Simulation summary

TiZrVS$_6$ (P3m1, no. 156) by r2SCAN+rVV10 (remark: doubtful: it includes the strain energy of another functional's geometry) => formation energy per atom -1.45 eV/atom
Fe$_2$MnNiGe$_8$ (Immm, no. 71) by SevenNet-l3i5 (machine-learned potential) => formation energy per atom -0.04 eV/atom
Mn$_5$Te$_4$ (I4/m, no. 87), ferromagnetic order by GAM (remark: doubtful: it includes the strain energy of another functional's geometry) => formation energy per atom -0.13 eV/atom
Sn3Ge7Si6 (R3m) by MACE-MPA-0 (machine-learned potential) => formation energy per atom 0.08 eV/atom
FeCo$_3$Si$_2$ (Cm, no. 8), ordering with Cm symmetry, 38% of pairs unlike by r²SCAN (remark: doubtful: the cell isn't fully relaxed) => formation energy per atom -0.34 eV/atom
NbVO$_5$ (P4/nmm, no. 129) by GGA-PBEsol => formation energy per atom -2.56 eV/atom
Lu$_2$TeS (R3m, no. 160) by LAK (remark: doubtful: it includes the strain energy of another functional's geometry) => formation energy per atom -1.53 eV/atom
K$_2$GaH$_5$ (P4/mmm, no. 123) by HSE => formation energy per atom -0.12 eV/atom
KAsSeTe (R3m, no. 160) by PET-MAD-S 1.6 (machine-learned potential) => formation energy per atom -0.56 eV/atom
Cd$_4$Se$_2$STe (I$\bar{4}$2m, no. 121) by r²SCAN => formation energy per atom -0.70 eV/atom
AuSnSb (P3m1, no. 156) by r2SCAN+D3(BJ) (remark: doubtful: it includes the strain energy of another functional's geometry) => formation energy per atom -0.05 eV/atom
RbMg$_2$Zn$_2$As$_3$ (P$\bar{4}$m2, no. 115) by AM05 => formation energy per atom -0.43 eV/atom
Zr$_2$SnSe$_6$ (C2/m, no. 12) by LDA (remark: doubtful: it includes the strain energy of another functional's geometry) => formation energy per atom -0.99 eV/atom
Sb$_3$AsSeS$_2$ (Cm, no. 8) by r2SCAN+rVV10 => formation energy per atom -0.06 eV/atom
Y$_2$AuCu (Pmc2$_1$, no. 26) by HSE => formation energy per atom -0.60 eV/atom
Cu$_2$CdIn$_2$Se$_5$ (Cm, no. 8) by BEEF-vdW (remark: doubtful: it includes the strain energy of another functional's geometry) => formation energy per atom -0.45 eV/atom
PtAg2CuIn2 (P3m1) by r²SCAN => formation energy per atom -0.13 eV/atom
Sn$_2$TiTe$_6$ (C2/m, no. 12) by MACE-MPA-0 (machine-learned potential) (remark: doubtful: it includes the strain energy of another functional's geometry) => formation energy per atom -0.32 eV/atom
Sc$_2$Ti$_2$BiSb (Cmcm, no. 63) by SG4 => formation energy per atom -0.62 eV/atom
C$_{14}$H$_{12}$N$_2$O$_4$ (P$\bar{1}$, no. 2) by LDA (remark: doubtful: it includes the strain energy of another functional's geometry) => formation energy per atom -0.37 eV/atom
TaNb2WSe8 (Imm2) by r2SCAN+rVV10 => formation energy per atom -0.87 eV/atom
Sr$_2$P$_2$O$_2$Se$_3$ (C2/m, no. 12) by MACE-MPA-0 (machine-learned potential) => formation energy per atom -1.52 eV/atom
SrSnP$_2$O$_8$ (C2/m, no. 12) by GGA-PBEsol => formation energy per atom -2.46 eV/atom
TaCoNi$_2$ (Pmmn, no. 59) by MS-B86bl (remark: doubtful: it includes the strain energy of another functional's geometry) => formation energy per atom -0.29 eV/atom
CuAlSTe (Ama2, no. 40) by MS2 (remark: doubtful: it includes the strain energy of another functional's geometry) => formation energy per atom -0.50 eV/atom
Pb$_3$Sn$_2$HgS$_6$ (C2/m, no. 12) by r²SCAN => formation energy per atom -0.49 eV/atom
SBr$_3$ (Cm, no. 8) by PET-OMAD-S+D3(BJ) (machine-learned potential) => formation energy per atom -0.30 eV/atom
Sb8Te3 (R-3m) by vdW-DF-cx (remark: doubtful: it includes the strain energy of another functional's geometry) => formation energy per atom -0.06 eV/atom
Fe$_2$PtPdNi$_4$ (Pmm2, no. 25) by WC (remark: doubtful: it includes the strain energy of another functional's geometry) => formation energy per atom -0.09 eV/atom
BaMnS2O8 (R-3) by r²SCAN => formation energy per atom -2.13 eV/atom
orthorhombic perovskite magnesium metatitanate by MACE-MPA-0 (machine-learned potential) => formation energy per atom -3.03 eV/atom; vs observed: MgTiO3 (R-3): formation enthalpy -1576.2 kJ/mol
CaAt$_2$ (calcium astatide) (P$\bar{3}$m1, no. 164) by r2SCAN+D3(BJ) => formation energy per atom -1.87 eV/atom